Q: What does AM05 give for CrZrVHfN₄ (Pmm2)?
A: The net magnetic moment is 0.47 μB/atom.

Task: estimate the DFT-LDA result for a (110) slab of GaCoGe (F4̄3m) (11.8 Å film).
Answer: work function 4.71 eV

Task: estimate the EAM (force field) result for NiCo₂Ta (R3̄m).
Answer: elastic constant C44 66.55 GPa, Poisson's ratio (Hill average) 0.339, longitudinal speed of sound in a polycrystal 5.158 km/s, transverse speed of sound in a polycrystal 2.545 km/s and elastic Debye temperature 370.0 K

Task: estimate the vdW-DF3-opt1 result for a (110) slab of CuSrGe (I4₁md) (7.6 Å film).
Answer: computed band gap 0.00 eV

Q: What does HISS give for a (110) film of In₂PSb (about 9 Å thick, with As for the outermost P)?
A: The computed band gap is 1.66 eV.

Q: What does DFT (PBEsol) give for Ti_Pd (site 2 of 2) in D022 Pd₃Nb (I4/mmm) (1 in 27)?
A: The density of states within about 0.4 eV of the Fermi level is 0.645 states/eV per atom.

Q: What does PBEsol+DMFT give for Ti_In in indium monosulfide (InS) (Pnnm) (6.25% Ti)?
A: The largest lasting moment of a d shell in the paramagnet is 0.694 μB and the largest instantaneous moment of a d shell is 1.535 μB.

Q: What does DFT (PBEsol) give for a (112̄0) slab of CuGeAsS (R3m) (7.6 Å film)?
A: The ionization energy is 5.02 eV.

Task: estimate the mTASK result for a (100) slab of gallium tantalate (GaTaO₄) (C2/m) (6.0 Å film).
Answer: ionization energy 4.29 eV

Task: estimate the r2SCAN+rVV10 result for a neutral B interstitial in Co2AuSe4 (I41/amd) (28-atom cell, from the pure elements).
Answer: formation energy 1.58 eV

Q: What does r2SCAN meta-GGA give for a (010) film of CN (about 11 Å thick, with Si for the outermost C)?
A: The work function is 5.37 eV.

Task: estimate the HISS result for Au_Pd in Sn₂AgPdBa (Cmme) (1 in 6).
Answer: density of states within about 0.4 eV of the Fermi level 0.396 states/eV per atom

Q: What does PET-OMat-S (machine-learned potential) give for Ge₅S₆ (C2/m)?
A: The shear modulus (Hill average) is 27.08 GPa, the Young's modulus (Hill average) is 64.93 GPa, the highest zone-centre vibration of the computed cell is 245.1 cm⁻¹, the Poisson's ratio (Hill average) is 0.199, the longitudinal speed of sound in a polycrystal is 4.209 km/s and the transverse speed of sound in a polycrystal is 2.580 km/s.

Q: What does r2SCAN meta-GGA give for PtNiFe₆N₂ (Fm3̄m)?
A: The net magnetic moment is 1.76 μB/atom.

Q: What does r2SCAN+rVV10 give for Rh₅NiMnTa (Pmmm) (remark: doubtful: it includes the strain energy of another functional's geometry)?
A: The energy of mixing from TaMnRh6 and TaMnNi6 in the P4/mmm structure is 3.631 meV/atom.

Q: What does r2SCAN meta-GGA give for NbTi₂C (C2/m)?
A: The lattice constant a is 5.128 Å, the lattice constant b is 3.058 Å, the lattice constant c is 7.512 Å, the density is 5.829 g/cm³, the mean distance to the nearest neighbour is 2.286 Å and the β of the conventional cell is 103.9 °.